DFT results

At the r2SCAN level, monoclinic ordered Hf<sub>2</sub>CoNiSi<sub>2.5</sub>Ge<sub>1.5</sub> (No. 8) shows a theoretical band gap of 0.00 eV.

At the LDA level, a neutral As vacancy in Sc8SiAs3Te4 (R-3m) (32-atom cell, from the pure elements) (remark: doubtful: it includes the strain energy of another functional's geometry) shows a defect formation enthalpy ΔH<sub>f</sub> of 4.26 eV.

According to r2SCAN+SOC, Au2CuSn3 (Cmcm) has an electronic DOS in a window of about ±0.4 eV centered on the Fermi energy of 0.364 states/eV per atom.

According to PET-OMat-S+D3(BJ) (machine-learned potential), CaBiTeSeBr (C2/m) has a heat of formation of -1.15 eV atom⁻¹.

At the G0W0+BSE level, a sheet of trigonal BrRhTe (No. 156) (1-layer slab) shows a lowest direct exciton binding energy of 0.873 eV and a lowest optically allowed excitonic transition energy of 2.213 eV.

At the HSE06 level, the (001) surface of tetragonal HgP<sub>2</sub> (No. 96) (4.9-Å-thick slab) shows an E<sub>surf</sub> of 0.36 J/m2.

At the PBEsol level, rhombohedral Cl<sub>6</sub>GeLiNaPb (No. 146) shows a volumetric mass density of 3.433 g/cc, an average nearest-neighbor distance of 2.538 Å, a unit cell dimension a of 6.935 Å, a lattice parameter c of 18.20 Å, an avg. distance from Li to its 6 NNs of 2.618 Å and an avg. distance from Na to its 6 NNs of 2.758 Å.

According to rVV10, Mo substituting for W (site 1 of 3) in TaW3S5Se3 (P3m1) (1 in 9) has a substitution energy E<sub>sub</sub> of -0.25 eV.